[GGA-PBEsol] Mg3La in P63/mmc, (0001) surface, 5.2 Å film: E_vac − E_F = 3.38 eV
[r²SCAN] Sc3HfC2S2 in P3m1, trigonal, (11-20) surface plane, 5.1 Å slab: E_vac − E_F = 3.16 eV